Task: estimate the HSE06 on r²SCAN+rVV10 geometries result for Nb-doped 2H-WSe2 (P63/mmc, 12.5% of W sites substituted, 2.0×10²¹ cm⁻³) (layered crystal in bulk form, neutral dopant superlattice, r2SCAN+rVV10 cell parameters of the undoped host, SOC excluded) (remark: not checked against measurements).
Answer: share of the conduction band edge on Nb 3.2 % and spin splitting of the conduction band edge (minority minus majority) 0.019 eV

Q: What does LAK on r²SCAN geometries give for SnO2 (P42/mnm) with Nb on 3.12% of the Sn sites (8.6×10²⁰ cm⁻³) (periodic array of neutral dopants, at the undoped r2SCAN lattice, no spin-orbit coupling) (remark: not checked against measurements; dopant states pin the Fermi level, so the carrier count is an estimate)?
A: The share of the conduction band edge on Nb is 0.8 % and the spin splitting of the conduction band edge (minority minus majority) is 0.010 eV.

Task: estimate the TASK on r²SCAN geometries result for InGaZnO4 (R3m) with Nb on 11.1% of the Zn sites (1.4×10²¹ cm⁻³) (crystal with Ga and Zn in separate layers, periodic array of neutral dopants, at the undoped r2SCAN lattice, no spin-orbit coupling) (remark: not checked against measurements).
Answer: share of the conduction band edge on Nb 0.6 % and spin splitting of the conduction band edge (minority minus majority) 0.057 eV

Q: What does HSE06 on r²SCAN+rVV10 geometries give for 2H-MoSe2 (P63/mmc) with Nb on 12.5% of the Mo sites (2.0×10²¹ cm⁻³) (bulk layered crystal, periodic array of neutral dopants, at the undoped r2SCAN+rVV10 lattice, no spin-orbit coupling) (remark: not checked against measurements)?
A: The share of the conduction band edge on Nb is 2.2 % and the spin splitting of the conduction band edge (minority minus majority) is 0.021 eV.

Q: What does LAK on r²SCAN geometries give for Nb-doped InGaZnO4 (R3m, 11.1% of In sites substituted, 1.4×10²¹ cm⁻³) (ordered uncharged dopants of point symmetry m, crystal with separate gallium and zinc layers, r2SCAN-optimized lattice of the undoped material, spin-orbit effects ignored) (remark: not checked against measurements; another form is close in energy, and other methods may prefer it)?
A: The share of the conduction band edge on Nb is 8.3 % and the spin splitting of the conduction band edge (minority minus majority) is 0.067 eV.

Task: estimate the HSE06 on r²SCAN geometries result for InGaZnO4 (R3m) with Nb on 11.1% of the Ga sites (1.4×10²¹ cm⁻³) (crystal with Ga and Zn in separate layers, periodic array of neutral dopants, at the undoped r2SCAN lattice, site symmetry m, no spin-orbit coupling) (remark: not checked against measurements; another form is close in energy, and other methods may prefer it).
Answer: share of the conduction band edge on Nb 0.9 % and spin splitting of the conduction band edge (minority minus majority) 0.017 eV

Q: What does r2SCAN meta-GGA give for β-Ga2O3 (C2/m) with Nb on 8.33% of the Ga sites (3.2×10²¹ cm⁻³) (periodic array of neutral dopants, site beside 6 O, at the undoped r2SCAN lattice, site symmetry m, no spin-orbit coupling) (remark: not checked against measurements; dopant states pin the Fermi level, so the carrier count is an estimate)?
A: The share of the conduction band edge on Nb is 20 % and the spin splitting of the conduction band edge (minority minus majority) is 0.164 eV.